First-principles data

With PET-OMAD-S (machine-learned potential), we obtain for Sn substituting for Bi in In4BiTe2 in I41/amd (1 in 4) a substitution energy of 0.0 eV. With MACE-MPA-0 (machine-learned potential), we obtain for orthorhombic Rh2RuTa in Cmcm, no. 63 a bulk modulus of 299 GPa.